With rev-vdW-DF2, we obtain for alpha-tin (under +3% shear between [001] and [110]) a DOS within ~0.2 eV of E_F of 0.094 states/eV per atom, an E_strain of 1.998 meV/atom and a shearing stress of 0.640 GPa.